Compound	Symmetry	Case	Theory	Remark	Surface energy [J/m²]
tetragonal Ba-Ti-Bi compound BaTi2Bi2(103) slab	I4/mmm, no. 139	-	DFT-r2SCAN	-	0.60
tetragonal Sc-Co-Pd-In compound Sc3Co4Pd2In3(116) slab	I4/mmm, no. 139	-	DFT-r2SCAN	-	1.56
cubic Nb-V-Mn compound NbVMn4(210) slab	F-43m, no. 216	no spin	DFT-PBEsol	-	3.40
Bi2Ti2O7	Fd-3m	(411) surface	DFT-r2SCAN	perhaps lowered by a distortion	0.99